formula  case  theory  remark  ligand-uptake reaction energy [eV]
F-covered monoclinic HfO2(-111), 18.3 F atoms/nm²  reaction Hf(NH2)3* + F* + NH3(g) → Hf(NH2)4* + HF(g) at a top Hf atom (originally bonded to already come out onto the surface, 6.3 Å from its site, and has 6 F), after surface restructuring, in a cell of 1.31 nm²  ωB97M-V//r²SCAN+rVV10  not checked against measurements; the surface has many rebuilt forms, and lower ones may exist; the surface is metastable, as it has a lower form  1.00
F-covered amorphous Al2O3 (7.2 F atoms/nm²)  reaction Al* + F* + SiI4(g) → AlI* + SiFI3(g) at a top Al atom (originally bonded to 2 O and 2 F), cell area 1.11 nm²  ωB97M-V//r²SCAN+rVV10  not checked against measurements; one patch of a glass that a learned potential made; the surface is metastable, as it has a lower form  -0.26
α-AlF3(01-12) plus one AlF3 unit  reaction Al(CH3)* + F* + CH4(g) → Al(CH3)2* + HF(g) at the added Al atom (originally bonded to 5 F), cell area 1.92 nm²  r²SCAN+rVV10  not checked against measurements  2.51